DFT results

Calculations on Sr2AuSb (Fm-3m) with r2SCAN+rVV10 yield a magnetization M of 0.0 μ_B/atom. With r2SCAN with spin-orbit coupling in second variation, we obtain for dicobalt boride (I4/mcm) a r2SCAN orbital moment on the atom with the largest magnetic moment of 0.044 Bohr magnetons. With r2SCAN, we obtain for Ti4Zn2O (Fd-3m) a bulk modulus of 151 GPa. Calculations on KFeAlH6 (P312) with r2SCAN yield a decomposition energy per H2 released of 0.24 eV per molecule and a mass of H2 liberated in step 1 per unit mass of starting material of 2.76 %.